Calculated properties

With r2SCAN, we obtain for monoclinic Na₅Mg₂Tl₄ in #10 an average atomic basin volume of sodium from Bader analysis of 12.6 Å³, an average atomic basin volume of magnesium from Bader analysis of 10.9 Å³ and an average atomic basin volume of thallium from Bader analysis of 54.9 Å³.